Formula; Space group; Case; Functional; Mean transverse strain [%]
tetragonal nickel(II) selenide (NiSe); P42/mmc; uniaxial strain ε = -3% along [001]; r²SCAN; 1.391
Ta3AlC2; P63/mmc; +3% uniaxial strain along [0001]; LDA; -0.642